DFT results

Within optB88-vdW//rev-vdW-DF2, splitting of Al(C2H5)2I* into Al(C2H5)I* + C2H5* on the mixed aluminum/scandium-terminated Al3Sc(111) surface (remark: this method puts whole depositions too far uphill; an adsorbate has partly split) is found to have a reaction energy (each species adsorbed separately) of 0.13 eV.